DFT results

crystal, symmetry, expt., theory, result
Cr4GeSe8, "R-3m, rhombohedral", -, DFT (r2SCAN), saturation magnetisation μ_0M_s 0.42 T; spin polarization ratio at the Fermi level 68 %
La5Y2Mg, "Fmm2, orthorhombic", -, DFT (r2SCAN), saturation magnetisation μ_0M_s 0.031 T; spin polarization ratio at the Fermi level 3 %
PaUS4, "I41/amd, tetragonal", -, DFT (r2SCAN), saturation magnetisation μ_0M_s 0.25 T; spin polarization ratio at the Fermi level 100 %
Zr3PdZn3, "Imm2, orthorhombic", -, DFT (r2SCAN), saturation magnetisation μ_0M_s 0.12 T; spin polarization ratio at the Fermi level -4 %
C16H20MnN2O18, "P-1, triclinic", -, r²SCAN+U+rVV10, saturation magnetisation μ_0M_s 0.11 T
high-temperature monoclinic chromic iodide, -, CrI3 (phase not stated): saturation magnetisation = 0.269 T (1.5 K), r²SCAN+U+rVV10, saturation magnetisation μ_0M_s 0.25 T
ScNb4Ru5, P4/mmm, -, DFT (r2SCAN), saturation magnetisation μ_0M_s 0.088 T; spin polarization ratio at the Fermi level 45 %
Li4BaYb2As4, "Immm, orthorhombic", -, DFT (r2SCAN), saturation magnetisation μ_0M_s 0.018 T; spin polarization ratio at the Fermi level -88 %
Fe5Ni7, C2/m, -, DFT (r2SCAN), saturation magnetisation μ_0M_s 1.69 T; spin polarization ratio at the Fermi level -54 %
Ba2AgSi, "Amm2, orthorhombic", -, DFT (r2SCAN), saturation magnetisation μ_0M_s 0.062 T; spin polarization ratio at the Fermi level 16 %
RbPu3I8, "R-3m, rhombohedral", -, r²SCAN+rVV10, saturation magnetisation μ_0M_s 0.36 T; spin polarization ratio at the Fermi level 100 %
VNiPt2, "P4/mmm, tetragonal", -, DFT (r2SCAN), saturation magnetisation μ_0M_s 0.25 T; spin polarization ratio at the Fermi level 90 %